compound	symmetry	system	method	remark	result
Cd1 Pb1 Se1 Te1	No. 160	ε_biaxial = +3%, strain plane (0001) in the ordered-cell basis	PBEsol	-	cell length a 4.401 Å; lattice constant c 20.20 Å
As1 S1 Se2 Tl3	No. 8	-	PBE	-	cell length a 7.866 Å; unit-cell edge length b 10.08 Å; lattice constant c 6.372 Å
alpha-NaS	-	(10-10) facet, film 17.6 angstroms in thickness	PBE0@PBE	-	calculated min. direct gap 3.019 eV
C3 Ge4 Si3	No. 8	Sb replacing Ge (Sb_Ge) (site 3 of 4), substitution level 1/12	r²SCAN+D3(BJ)	-	mean density of states in a window of roughly ±0.4 eV centred on E_F 0.155 states/eV per atom
Mo3CrN4	P-6m2	-	PBE	doubtful	cell length a 2.818 Å; lattice constant c 11.18 Å; volumetric mass density 8.554 g cm⁻³; average nearest-neighbor distance ⟨d_NN⟩ 2.115 Å; minimum distance between any two atoms 2.059 Å
Si2 Ta1 Ti1	No. 187	neutral Ti vacancy (V_Ti), pure-element reservoirs, 36-atom supercell	PET-MAD-S 1.6 (machine-learned potential)	-	formation enthalpy 2.81 eV
RuCoNi2Si8	P4/mmm	neutral Si interstitial, 24-atom cell	r2SCAN	-	mean density of states in a window of roughly ±0.4 eV centred on E_F 0.195 states/eV per atom
ZnSiN2	R3m	-	PBE	doubtful	direction-averaged optical dielectric constant 6.005
SnGeBi4Te8	C2/m	sheet, 1 layer	rVV10	-	energy of cleavage 0.42 J m-2
C1 Ge1 Si1 Sn1	No. 186	Ga replacing Ge (Ga_Ge), substitution level 1/8	r2SCAN	-	substitutional energy 0.26 eV
In1 N4 Sc2 Y1	No. 119	(100) facet, film 9.3 angstroms in thickness	r2SCAN	-	valence band maximum below the vacuum level 3.80 eV
rocksalt BaS	No. 225	As replacing S (As_S), substitution level 1/16	PBEsol	doubtful	substitutional energy 3.22 eV